First-principles data

r2SCAN run on GaN (gallium(III) nitride) (P63mc, hexagonal), brittle cleavage along a (10-10) sheet of In solutes occupying Ga lattice sites, wurtzite, 1.51 In atoms/nm² (1 per 4 primitive surface cells), charge-neutral supercell, cleaved across an interlayer spacing of 1.84 Å, both faces terminated by Ga and N, In at the relaxed surface after cleavage (remark: may be a surface state) finished: ionisation potential of the surface with In (vacuum level minus highest occupied level) = 5.54 eV